1. V3GaO8 [Cm]: DFT-HSE06 calculated E_gap (HOMO-LUMO) 0.811 eV, maximum local spin moment 0.998 μB
2. InGa7Te3Se5 [P3m1], S substituting for Se (site 3 of 5), 1 in 15: rVV10 calculated E_gap (HOMO-LUMO) 0.000 eV